Computed values

crystal	symmetry	theory	result
ordered AgGa0.5Al0.5Te2	I-4	r²SCAN+rVV10	ΔE_f -0.35 eV atom⁻¹
InAlO3	P63/mmc	HSEsol	computed minimum direct band gap 4.51 eV; computed band gap including spin-orbit coupling 4.17 eV; crystal density 5.94 g/cm3; energy above the convex hull of competing phases 38 meV/atom
B2 MgAg	Pm-3m	r2SCAN	300 K resistivity of 8-nm-wide square nanowires from r2SCAN, corrected for spin-orbit interaction where applicable 12.9 micro-ohm cm; Drude relaxation time at room temperature 17.53 fs; electrical resistivity due to phonon scattering at 77 K in the Ziman approximation, using r2SCAN with any correction for spin-orbit interaction 0.72 micro-ohm cm; ħω_p (r²SCAN) 8.62 eV; relative increase in electron-phonon resistivity with temperature at room temperature in r²SCAN (spin-orbit correction included, if any) 0.353 % per K; maximum-to-minimum directional resistivity ratio from r2SCAN with any spin-orbit coupling correction 1.00
YCu3Cr4O12	Im-3	r²SCAN+U, Reuss's bound at 300 K	B_Reuss at room temperature at the r2SCAN+U level 221.3 GPa